{"formula": "gaseous SnMe2Cl2", "case": "name: dichlorodimethyltin", "xc": "ωB97X-D3(BJ)", "Hirshfeld charge on the Sn atom [e]": 0.56, "Hirshfeld charge on each methyl ligand [e]": -0.06, "Hirshfeld charge on each Cl atom [e]": -0.22}
{"formula": "gaseous SnMe2I2⁺", "case": "doublet, rearranged, cation of: diiododimethyltin", "xc": "ωB97X-D3(BJ)", "Hirshfeld charge on the Sn atom [e]": 0.57, "Hirshfeld charge on each I atom [e]": 0.17, "Hirshfeld spin population on the Sn atom": 0.01, "Hirshfeld spin population on each I atom": 0.50}